Within HSE06 with spin–orbit coupling, holes in BaAgRhF6 [P312] (remark: The holes are so heavy that they may hop rather than move in bands, which the calculation assumes) is found to have a maximum PF/τ at 300 K of 2.1 ×10¹⁰ W/(m K² s), a maximum PF/τ at 600 K of 1.6 ×10¹⁰ W/(m K² s) and a maximum PF/τ at 900 K of 1.4 ×10¹⁰ W/(m K² s).